Computed values

At the DD-PBE0 level, one H substituting for O in amorphous In-Ga-Zn oxide (In:Ga:Zn = 3:1:2) (Fermi level at the conduction band minimum, against ½O2 and ½H2) (remark: a learned potential made the glass; not checked against measurements) shows a standard deviation over sites of the formation energy (charge +1) of 0.26 eV.

According to r²SCAN-D4//ωB97X-D3(BJ), Cl⁻ production by DEA to gas-phase TaClBr with TaBr as the neutral fragment (remark: not checked against measurements; includes a large, rough spin-orbit shift; a ground state's spin is unsure) has a thermochemical threshold energy at 0 K of 1.91 eV.

According to ωB97M-V/SMD//B3LYP-D4, aq. H₂O₂ oxidation of In(OH)₂(H₂O)-PH₂ (In-P bond, InP cluster model) (3 further explicit waters, etchant at 1 mol/L, multistep oxidation) (remark: this method missed its lab check; probably too high, as this functional overestimates saddles with a long O-O bond; includes the metal's uptake of water; the metal may hold too few waters) has an electronic energy of the first transition state relative to the separated reactants (P-O forms, O-O breaks and 2 H transfers) of 60.3 kJ/mol.

At the PBEsol level, Ti at the coincidence interface of Cu(111) with Ta-terminated trigonal Ta2N(0001) (one solute atom per 0.72 nm², matched at 13:9 surface cells, rotated by 13.9°, Ta2N strained by -1.2% and -1.2%) (remark: not checked against measurements; an idealized interface, with no sites tried inside the Ta2N) shows a segregation energy from a substitutional site in bulk Cu (negative if bound) (most stable site) of -0.31 eV.